{"formula": "ZrNi2Si2", "sg": "I4/mmm", "xc": "r2SCAN", "ΔE_f [eV per atom]": -0.8}
{"formula": "Fe9Zn2Cd", "sg": "Cmmm", "xc": "optB86b-vdW+SOC", "remark": "doubtful", "electronic DOS in a window of about ±0.4 eV centered on the Fermi energy [states/eV per atom]": 1.056, "largest single-site spin moment (m_max) [μB]": 1.762, "maximum on-site orbital magnetic moment (absolute value) [μB]": 0.062}